crystal, system, method, remark, segregation energy from the film's middle (negative if favorable) [eV per Y]
"free-standing (0001) film of hexagonal La2O3, space group P-3m1, 6 cation layers thick", "2×2 surface cell of 53 Å² with 1 Y on La sites in the second cation layer from the surface, unterminated, Miller indices referred to a 3.9 × 3.9 × 6.1 Å cell", PBEsol on r²SCAN+rVV10 geometries, the same calculation in r2SCAN+rVV10 missed its lab check, -0.162